Computed values

Q: What does r2SCAN+D3(BJ) give for orthorhombic AuInF$_{4}$ (gold indium fluoride) (space group Cmmm, no. 65)?
A: The ΔH$_{f}$ is -1.86 eV per atom.

Task: estimate the PBE+D3(BJ) result for hexagonal WNbS$_{2}$Se$_{2}$ (space group P$\bar{6}$m2, no. 187).
Answer: ΔH$_{f}$ -0.88 eV per atom

Q: What does PET-OMat-S (machine-learned potential) give for monoclinic ordered MgSn$_{0.5}$Ge$_{0.5}$N$_{2}$ (space group Pc, no. 7)?
A: The ΔH$_{f}$ is -0.52 eV per atom.

Q: What does PBEsol give for cubic ordered Si$_{0.625}$Ge$_{0.375}$ (space group P$\bar{4}$3m, no. 215)?
A: The ΔH$_{f}$ is 0.02 eV per atom.